Relaxed structures from a DFT study of the reaction O-H* + O-P(NMe2)2* → (O)2P(NMe2)* + HNMe2 (later ligand exchange; following O-H* + P(NMe2)3 → O-P(NMe2)2* + HNMe2; the grafted P is bonded to one O of the surface) on amorphous SiO2 with 4.1 OH per nm²

They can include metastable forms, forms that only their symmetry keeps from distorting, and reference structures, such as a clean host or a free molecule. Many lattices were held, and may come from another functional. Learned potentials proposed many of the starting structures, and made any amorphous part.

A slab (2 C, 16 H, 1 N, 60 O, 1 P and 29 Si atoms), relaxed in r2SCAN+rVV10 with the first 34 atoms held:
109
Lattice="12.0481 0 0 -0.1842 12.0409 0 0 0 27.5" pbc="T T F"
H 6.495 8.504 6
H 1.397 2.37 6.221
H 5.891 4.253 6.189
H 11.44 11.547 6.235
O 0.269 11.591 6.618
O 0.771 2.226 6.933
O 8.161 3.645 7.092
H 10.633 4.226 7.212
Si 6.606 3.958 7.436
Si 6.571 8.685 7.449
Si 0.771 0.764 7.654
O 7.192 10.182 7.743
H 2.94 4.14 7.884
Si 9.444 3.98 8.027
O 5.941 2.668 8.148
O 7.549 7.546 8.092
O 5.076 8.57 8.086
O 2.237 0.405 8.21
O 6.488 5.182 8.481
O 9.145 0.083 8.704
O 11.695 0.874 8.784
O 9.067 5.368 8.81
O 3.884 10.753 8.875
O 9.703 2.679 8.951
Si 7.654 6.183 8.968
Si 7.948 10.878 9
Si 3.326 0.06 9.347
Si 10.2 1.178 9.301
Si 4.285 9.267 9.312
O 8.806 9.659 9.647
O 2.968 8.441 9.835
O 6.863 11.426 10.101
O 5.329 9.28 10.562
O 2.308 11.819 10.685
Si 3.011 4.297 9.33
O 3.005 5.893 9.462
O 4.472 1.164 9.66
Si 5.363 2.517 9.668
O 4.382 3.75 9.989
O 1.804 3.595 10.157
O 7.309 6.426 10.53
Si 2.851 7.022 10.577
O 6.529 2.625 10.804
O 10.346 1.093 10.902
Si 9.202 9.478 11.215
O 1.411 6.793 11.292
O 10.685 10.004 11.506
O 11.726 3.279 11.552
O 4.138 7.028 11.578
Si 1.296 3.314 11.673
O 9.003 7.96 11.704
Si 7.108 11.489 11.706
O 9.039 3.184 11.768
Si 10.449 2.363 11.912
Si 4.964 8.402 11.913
O 7.959 0.863 12.043
Si 7.608 2.437 12.003
Si 7.657 7.086 11.954
Si 2.014 0.287 12.143
O 8.182 10.361 12.106
O 1.953 1.921 12.219
O 0.337 11.793 12.38
O 6.409 7.989 12.505
O 1.689 4.575 12.652
O 5.87 11.308 12.73
Si 1.183 6.126 12.76
Si 11.429 10.584 12.82
O 3.969 9.257 12.851
O 7.96 6.023 13.13
O 2.778 11.631 13.264
O 10.711 1.826 13.4
O 11.715 6.154 13.36
O 0.24 9.321 13.354
O 7.122 2.771 13.512
O 1.967 7.179 13.732
O 10.37 11.226 13.893
Si 3.379 10.285 13.956
Si 1.182 8.472 14.37
Si 5.967 11.26 14.383
Si 10.305 0.7 14.486
H 8.016 10.355 14.498
Si 8.338 6.371 14.676
O 9.7 7.273 14.666
O 8.749 0.975 14.83
Si 11.187 6.67 14.826
O 6.233 0.719 14.944
Si 7.372 1.855 14.857
O 2.29 9.514 14.887
O 7.134 10.238 14.873
O 4.581 10.671 14.943
H 6.984 8.057 15.28
O 8.691 4.975 15.443
O 0.149 7.795 15.43
O 7.163 7.125 15.474
O 11.244 0.813 15.796
O 11.123 5.426 15.87
H 7.446 3.722 16.001
H 11.237 1.692 16.197
O 7.236 2.789 16.159
P 10.029 4.258 16.181
H 9.83 6.605 17.715
N 9.752 4.508 17.789
H 9.573 2.44 18.092
C 9.413 5.813 18.338
H 8.326 5.95 18.401
C 9.329 3.374 18.601
H 8.247 3.386 18.776
H 9.839 5.913 19.341
H 9.846 3.396 19.566

A slab (2 C, 16 H, 1 N, 60 O, 1 P and 29 Si atoms), relaxed in r2SCAN+rVV10 with the first 34 atoms held:
109
Lattice="12.0481 0 0 -0.1842 12.0409 0 0 0 27.5" pbc="T T F"
H 6.495 8.504 6
H 1.397 2.37 6.221
H 5.891 4.253 6.189
H 11.44 11.547 6.235
O 0.269 11.591 6.618
O 0.771 2.226 6.933
O 8.161 3.645 7.092
H 10.633 4.226 7.212
Si 6.606 3.958 7.436
Si 6.571 8.685 7.449
Si 0.771 0.764 7.654
O 7.192 10.182 7.743
H 2.94 4.14 7.884
Si 9.444 3.98 8.027
O 5.941 2.668 8.148
O 7.549 7.546 8.092
O 5.076 8.57 8.086
O 2.237 0.405 8.21
O 6.488 5.182 8.481
O 9.145 0.083 8.704
O 11.695 0.874 8.784
O 9.067 5.368 8.81
O 3.884 10.753 8.875
O 9.703 2.679 8.951
Si 7.654 6.183 8.968
Si 7.948 10.878 9
Si 3.326 0.06 9.347
Si 10.2 1.178 9.301
Si 4.285 9.267 9.312
O 8.806 9.659 9.647
O 2.968 8.441 9.835
O 6.863 11.426 10.101
O 5.329 9.28 10.562
O 2.308 11.819 10.685
Si 3.02 4.304 9.329
O 3.037 5.9 9.456
O 4.472 1.162 9.658
Si 5.36 2.514 9.661
O 4.384 3.746 9.992
O 1.807 3.622 10.161
O 7.312 6.451 10.519
Si 2.861 7.023 10.573
O 6.535 2.616 10.784
O 10.334 1.088 10.901
Si 9.177 9.474 11.222
O 1.409 6.793 11.262
O 11.724 3.276 11.524
O 10.65 10.03 11.501
O 4.133 7.036 11.591
O 9.044 3.188 11.732
Si 1.289 3.327 11.67
O 9.003 7.962 11.744
Si 7.089 11.504 11.706
Si 10.449 2.366 11.901
Si 4.982 8.396 11.926
Si 7.615 2.452 11.977
Si 7.674 7.051 11.967
Si 1.993 0.297 12.132
O 7.95 0.872 12.072
O 8.134 10.346 12.11
O 1.958 1.935 12.211
O 0.299 11.842 12.345
O 6.417 7.937 12.523
O 1.645 4.593 12.659
Si 1.14 6.148 12.728
O 5.831 11.356 12.711
Si 11.394 10.636 12.802
O 4.011 9.261 12.884
O 8.008 5.88 13.021
O 11.653 6.219 13.274
O 0.234 9.394 13.337
O 2.731 11.613 13.254
O 10.714 1.841 13.389
O 7.118 2.845 13.472
O 1.906 7.199 13.719
O 10.315 11.266 13.861
Si 3.368 10.291 13.962
H 7.86 10.199 14.247
Si 1.132 8.503 14.35
Si 5.937 11.341 14.366
Si 10.292 0.731 14.486
Si 8.516 5.75 14.555
Si 7.362 1.942 14.812
O 9.367 4.362 14.805
Si 11.192 6.607 14.804
O 9.609 6.949 14.812
O 6.204 0.82 14.907
O 8.762 1.128 14.88
O 2.279 9.501 14.883
O 7.163 10.429 14.872
O 4.546 10.77 14.943
O 0.044 7.842 15.372
O 7.288 5.832 15.594
O 11.257 0.8 15.778
O 11.46 5.321 15.773
H 6.991 4.954 15.881
P 10.489 4.032 16
H 11.322 1.715 16.105
O 7.142 2.957 16.079
H 6.607 2.571 16.779
N 9.866 4.421 17.492
H 10.204 6.496 17.511
H 9.581 2.372 17.845
H 8.548 6.026 17.943
C 9.605 5.748 18.03
C 9.37 3.335 18.319
H 8.286 3.409 18.466
H 9.892 5.764 19.086
H 9.854 3.356 19.302

A slab (2 C, 16 H, 1 N, 60 O, 1 P and 29 Si atoms), relaxed in r2SCAN+rVV10 with the first 34 atoms held:
109
Lattice="12.0481 0 0 -0.1842 12.0409 0 0 0 27.5" pbc="T T F"
H 6.495 8.504 6
H 1.397 2.37 6.221
H 5.891 4.253 6.189
H 11.44 11.547 6.235
O 0.269 11.591 6.618
O 0.771 2.226 6.933
O 8.161 3.645 7.092
H 10.633 4.226 7.212
Si 6.606 3.958 7.436
Si 6.571 8.685 7.449
Si 0.771 0.764 7.654
O 7.192 10.182 7.743
H 2.94 4.14 7.884
Si 9.444 3.98 8.027
O 5.941 2.668 8.148
O 7.549 7.546 8.092
O 5.076 8.57 8.086
O 2.237 0.405 8.21
O 6.488 5.182 8.481
O 9.145 0.083 8.704
O 11.695 0.874 8.784
O 9.067 5.368 8.81
O 3.884 10.753 8.875
O 9.703 2.679 8.951
Si 7.654 6.183 8.968
Si 7.948 10.878 9
Si 3.326 0.06 9.347
Si 10.2 1.178 9.301
Si 4.285 9.267 9.312
O 8.806 9.659 9.647
O 2.968 8.441 9.835
O 6.863 11.426 10.101
O 5.329 9.28 10.562
O 2.308 11.819 10.685
Si 3.016 4.297 9.332
O 3.013 5.893 9.461
O 4.473 1.163 9.661
Si 5.367 2.515 9.669
O 4.386 3.747 9.991
O 1.808 3.601 10.163
O 7.312 6.418 10.534
Si 2.853 7.021 10.576
O 6.537 2.62 10.803
O 10.345 1.085 10.901
Si 9.199 9.472 11.213
O 1.412 6.792 11.288
O 10.684 10.001 11.492
O 11.729 3.266 11.554
O 4.139 7.03 11.58
Si 1.296 3.318 11.678
O 9.003 7.956 11.7
Si 7.108 11.487 11.705
O 9.052 3.172 11.783
Si 10.458 2.346 11.923
Si 4.964 8.402 11.913
Si 7.614 2.434 12.007
Si 7.657 7.081 11.96
Si 2.015 0.291 12.14
O 7.96 0.858 12.052
O 8.182 10.358 12.107
O 1.96 1.924 12.222
O 0.336 11.799 12.374
O 6.411 7.997 12.496
O 1.675 4.581 12.658
O 5.865 11.31 12.725
Si 1.172 6.133 12.757
Si 11.429 10.583 12.801
O 3.968 9.259 12.851
O 7.948 6.038 13.155
O 11.701 6.187 13.341
O 0.255 9.331 13.336
O 2.77 11.634 13.269
O 10.74 1.792 13.402
O 7.127 2.776 13.513
O 1.967 7.181 13.729
O 10.376 11.216 13.886
Si 3.38 10.287 13.955
Si 1.181 8.473 14.361
H 8.005 10.339 14.441
Si 5.967 11.27 14.378
Si 10.305 0.691 14.498
O 9.684 7.328 14.638
Si 8.299 6.457 14.7
Si 11.159 6.698 14.808
O 6.248 0.725 14.94
O 8.762 0.995 14.85
Si 7.38 1.873 14.865
O 2.285 9.521 14.887
O 7.139 10.246 14.859
O 4.58 10.684 14.941
H 7.008 8.228 15.219
O 7.13 7.286 15.421
O 0.136 7.814 15.417
O 8.596 5.114 15.566
O 11.071 5.454 15.839
O 11.161 0.831 15.864
H 11.936 0.278 15.983
H 7.417 3.748 16.03
P 9.984 4.234 16.015
O 7.218 2.808 16.159
H 9.806 2.108 17.624
N 9.859 4.201 17.656
H 9.891 6.283 17.919
C 9.609 2.928 18.317
C 9.62 5.382 18.471
H 8.57 2.853 18.658
H 8.565 5.453 18.763
H 10.277 2.824 19.179
H 10.233 5.338 19.377

A slab (2 C, 16 H, 1 N, 60 O, 1 P and 29 Si atoms), relaxed in r2SCAN+rVV10 with the first 34 atoms held:
109
Lattice="12.0481 0 0 -0.1842 12.0409 0 0 0 27.5" pbc="T T F"
H 6.495 8.504 6
H 1.397 2.37 6.221
H 5.891 4.253 6.189
H 11.44 11.547 6.236
O 0.269 11.59 6.618
O 0.771 2.226 6.933
O 8.161 3.645 7.092
H 10.634 4.226 7.212
Si 6.606 3.958 7.436
Si 6.571 8.685 7.449
Si 0.771 0.764 7.654
O 7.192 10.182 7.744
H 2.94 4.14 7.884
Si 9.444 3.98 8.027
O 5.941 2.668 8.148
O 7.549 7.546 8.092
O 5.076 8.57 8.086
O 2.237 0.405 8.21
O 6.488 5.182 8.481
O 9.145 0.083 8.704
O 11.695 0.874 8.784
O 9.067 5.368 8.81
O 3.884 10.753 8.875
O 9.703 2.679 8.951
Si 7.654 6.183 8.968
Si 7.948 10.878 9
Si 3.326 0.06 9.346
Si 10.2 1.178 9.301
Si 4.285 9.267 9.312
O 8.806 9.659 9.647
O 2.968 8.441 9.835
O 6.863 11.426 10.101
O 5.329 9.28 10.562
O 2.308 11.819 10.685
Si 3.012 4.297 9.33
O 3.01 5.894 9.459
O 4.472 1.163 9.66
Si 5.363 2.517 9.668
O 4.381 3.748 9.99
O 1.802 3.601 10.157
O 7.31 6.427 10.53
Si 2.853 7.021 10.575
O 6.528 2.626 10.804
O 10.346 1.094 10.902
Si 9.2 9.48 11.216
O 1.412 6.792 11.287
O 10.68 10.012 11.509
O 11.726 3.28 11.551
O 4.139 7.028 11.579
Si 1.295 3.317 11.673
O 9.003 7.962 11.706
Si 7.106 11.49 11.706
O 9.038 3.185 11.767
Si 10.448 2.364 11.913
Si 4.964 8.402 11.914
O 7.958 0.864 12.042
Si 7.607 2.438 12.003
Si 7.658 7.086 11.955
Si 2.014 0.29 12.142
O 8.179 10.361 12.107
O 1.957 1.924 12.215
O 0.336 11.801 12.378
O 6.409 7.987 12.506
O 1.686 4.578 12.652
O 5.867 11.311 12.73
Si 1.181 6.128 12.755
Si 11.428 10.592 12.821
O 3.969 9.257 12.851
O 7.96 6.02 13.129
O 11.711 6.162 13.349
O 2.776 11.632 13.264
O 10.708 1.832 13.402
O 0.241 9.328 13.35
O 7.12 2.773 13.512
O 1.965 7.182 13.728
O 10.377 11.234 13.901
Si 3.378 10.287 13.955
Si 1.181 8.476 14.365
Si 5.964 11.263 14.383
Si 10.303 0.708 14.491
H 8.015 10.36 14.504
Si 8.34 6.363 14.676
O 9.698 7.272 14.666
O 8.744 0.977 14.825
Si 11.187 6.673 14.817
O 6.229 0.722 14.944
Si 7.368 1.858 14.858
O 2.29 9.515 14.886
O 7.131 10.24 14.874
O 4.579 10.673 14.943
H 6.976 8.038 15.283
O 8.704 4.966 15.436
O 0.145 7.8 15.424
O 7.164 7.109 15.48
O 11.226 0.839 15.81
O 11.137 5.425 15.855
H 7.456 3.721 16.003
H 11.163 1.707 16.232
O 7.233 2.791 16.161
P 10.029 4.298 16.243
H 9.934 6.756 17.651
N 9.747 4.671 17.828
H 9.481 2.635 18.254
C 9.44 6.019 18.286
H 8.361 6.213 18.279
C 9.282 3.607 18.708
H 8.203 3.677 18.89
H 9.815 6.149 19.305
H 9.808 3.665 19.666

A slab (2 C, 16 H, 1 N, 60 O, 1 P and 29 Si atoms), relaxed in r2SCAN+rVV10 with the first 34 atoms held:
109
Lattice="12.0481 0 0 -0.1842 12.0409 0 0 0 27.5" pbc="T T F"
H 6.495 8.504 6
H 1.397 2.37 6.221
H 5.891 4.253 6.189
H 11.44 11.547 6.235
O 0.269 11.591 6.618
O 0.771 2.226 6.933
O 8.161 3.645 7.092
H 10.633 4.226 7.212
Si 6.606 3.958 7.436
Si 6.571 8.685 7.449
Si 0.771 0.764 7.654
O 7.192 10.182 7.743
H 2.94 4.14 7.884
Si 9.444 3.98 8.027
O 5.941 2.668 8.148
O 7.549 7.546 8.092
O 5.076 8.57 8.086
O 2.237 0.405 8.21
O 6.488 5.182 8.481
O 9.145 0.083 8.704
O 11.695 0.874 8.784
O 9.067 5.368 8.81
O 3.884 10.753 8.875
O 9.703 2.679 8.951
Si 7.654 6.183 8.968
Si 7.948 10.878 9
Si 3.326 0.06 9.347
Si 10.2 1.178 9.301
Si 4.285 9.267 9.312
O 8.806 9.659 9.647
O 2.968 8.441 9.835
O 6.863 11.426 10.101
O 5.329 9.28 10.562
O 2.308 11.819 10.685
Si 3.011 4.297 9.33
O 3.006 5.893 9.46
O 4.471 1.164 9.66
Si 5.363 2.517 9.668
O 4.381 3.75 9.989
O 1.803 3.597 10.157
O 7.309 6.424 10.531
Si 2.852 7.021 10.575
O 6.526 2.626 10.808
O 10.345 1.092 10.902
Si 9.201 9.478 11.216
O 1.412 6.793 11.289
O 10.683 10.005 11.509
O 11.726 3.278 11.551
O 4.139 7.027 11.577
Si 1.295 3.314 11.672
O 9.002 7.96 11.704
Si 7.107 11.488 11.706
O 9.038 3.184 11.767
Si 10.447 2.362 11.912
Si 4.964 8.401 11.913
O 7.955 0.863 12.045
Si 7.607 2.438 12.006
Si 7.657 7.085 11.956
Si 2.014 0.287 12.142
O 8.182 10.362 12.106
O 1.954 1.921 12.218
O 0.336 11.794 12.378
O 6.408 7.989 12.504
O 1.687 4.575 12.651
O 5.868 11.304 12.729
Si 1.182 6.126 12.756
Si 11.429 10.585 12.821
O 3.967 9.255 12.85
O 7.958 6.025 13.135
O 11.712 6.159 13.35
O 2.775 11.63 13.265
O 10.709 1.827 13.4
O 0.242 9.322 13.354
O 7.128 2.773 13.517
O 1.967 7.178 13.729
O 10.377 11.228 13.9
Si 3.377 10.284 13.956
Si 1.182 8.47 14.368
Si 5.965 11.259 14.382
Si 10.308 0.702 14.49
H 8.018 10.364 14.514
Si 8.333 6.385 14.68
O 9.7 7.278 14.662
O 8.75 0.969 14.832
Si 11.185 6.67 14.817
O 6.235 0.718 14.94
Si 7.376 1.853 14.86
O 2.291 9.511 14.887
O 7.131 10.235 14.874
O 4.579 10.672 14.943
H 6.997 8.09 15.27
O 0.148 7.791 15.427
O 8.676 4.995 15.464
O 7.162 7.155 15.466
O 11.242 0.829 15.802
O 11.119 5.419 15.852
H 7.432 3.719 16.015
H 11.206 1.704 16.209
O 7.244 2.781 16.167
P 10.015 4.272 16.193
H 9.892 6.641 17.71
N 9.767 4.547 17.803
H 9.557 2.485 18.132
C 9.461 5.864 18.342
H 8.378 6.027 18.412
C 9.351 3.429 18.641
H 8.276 3.465 18.854
H 9.898 5.961 19.34
H 9.903 3.45 19.586
